{"compound": "Sn3CGe2", "space_group": "#115", "method": "DFT-PBEsol", "computed band gap [eV]": 0.0}
{"compound": "Hf3RuRh2", "space_group": "#123", "method": "MACE-MPA-0 (machine-learned potential)", "average volume per atom [Å3/atom]": 17}
{"compound": "Ti5Fe4Rh", "space_group": "P4/mmm", "method": "r²SCAN+rVV10", "remark": "doubtful", "formation enthalpy [eV/atom]": -0.4}
{"compound": "anti-La2O3-type Mg3N2", "system": "under biaxial strain of +3% in the (11-20) plane, other dimensions fixed", "method": "DFT-HSE06", "average electron effective mass [m_0]": 0.18}
{"compound": "ordered Ta0.5Nb0.5Cr2Mo", "space_group": "#115", "method": "DFT-r2SCAN", "formation enthalpy [eV/atom]": 0.2}
{"compound": "Ti3Co2Cu", "space_group": "P4/mmm", "method": "DFT-HSE06", "formation enthalpy [eV/atom]": 0.0}
{"compound": "LaScAg2Cd2Sb4", "space_group": "#156", "method": "PET-OMAD-S (machine-learned potential)", "average volume per atom [Å3/atom]": 26}
{"compound": "Nb4Cu3Rh", "space_group": "#47", "method": "PET-OMat-S (machine-learned potential)", "bulk elastic modulus [GPa]": 170}